| Crystal | Symmetry | System | Method | HSE06 electron injection barrier from silicon at the most stable face [eV] | HSE06 hole injection barrier from silicon at the most stable surface [eV] | min(CBO, VBO) vs. Si (HSE06) [eV] |
|---|---|---|---|---|---|---|
| CdAlSbTe | Pmn21 | (010) surface, against: Si | band alignment (HSE06, as a correction to r2SCAN+rVV10) | 0.99 | -0.28 | -0.28 |